Simulation summary

La$_2$Zn$_3$Ga$_4$Sn intermetallic (C222), aluminum-on-gallium substitution (site 2 of 3), site fraction 1/12 by GAM → density of states within about 0.4 eV of the Fermi level 0.427 states/eV per atom
titanium niobium gallium carbide TiNbGaC (P$\bar{3}$m1), neutral gallium vacancy, pure-element reservoirs, 32-atom supercell by r2SCAN meta-GGA → formation energy 2.85 eV